## amorphous InGaZnO_x (In/Ga/Zn molar ratio 2/1/1), O atom (neighbours Ga at 1.87 Å (which has 5 O), In at 2.09 Å (4 O), In at 2.19 Å (5 O); 1.52 Å from the defect) at an O vacancy (charge +2; the missing O was bonded to 2 In, 1 Ga and 1 Zn; nearest metals In at 2.1 Å, Zn at 2.4 Å, Ga at 2.4 Å, In at 2.7 Å and In at 3.5 Å)
LAK with a full core hole on r²SCAN geometries results
remark: such values missed their lab check; a learned potential made the glass; the structure isn't a minimum in HSE06
E<sub>onset</sub>(with defect) − E<sub>onset</sub>(without defect) for the same atom's O K-edge absorption: -0.16 eV
defect-induced shift of the same atom's O K-edge absorption centroid: -0.17 eV

## amorphous InGaZnO4 of low density (5.53 g/cm³), H atom (neighbours Ga at 1.65 Å (which has 3 O), Zn at 1.76 Å (3 O); nearest O at 2.78 and 2.80 Å) at an O vacancy holding two H (charge 0; as two H on metals; the missing O was bonded to 1 In and 2 Ga; nearest metals Ga at 1.6 Å, In at 2.2 Å, Ga at 2.5 Å, Zn at 2.9 Å and Ga at 3.6 Å)
HSE06 on r²SCAN geometries results
remark: such values missed their lab check, which had only other elements; a learned potential made the glass
²H NMR quadrupolar coupling parameter C_Q: 0.077 MHz
electric-field-gradient (EFG) asymmetry η: 0.18

## displacement of 2 H<sub>2</sub>O from [Zn(H<sub>2</sub>O)<sub>6</sub>]²⁺(aq) by C<sub>6</sub>H<sub>5</sub>O<sub>3</sub>⁻(aq) to form [Zn(C<sub>6</sub>H<sub>5</sub>O<sub>3</sub>)(H<sub>2</sub>O)<sub>4</sub>]⁺(aq), ligand, in any protonation state: maltolate
r²SCAN-D4/SMD//B3LYP-D4 with 12 explicit outer waters results
remark: the same calculation in ωB97M-V/SMD missed its lab check; the method's mean absolute error on like measurements is 1.9 log units; a structure keeps a stray imaginary mode
log10 of the stability constant at 25 °C: 8.5

## Zn(C<sub>2</sub>H<sub>5</sub>)<sub>2</sub>F* dissociation into Zn(C<sub>2</sub>H<sub>5</sub>)F* and C<sub>2</sub>H<sub>5</sub>* on Mo(110)
r²SCAN+rVV10//rev-vdW-DF2 results
remark: the same calculation in rev-vdW-DF2 missed its lab check; a bond is so stretched that an adsorbate may be little more than its pieces; only an estimate, as no saddle converged
transition-state energy relative to the adsorbed reactant: 0.08 eV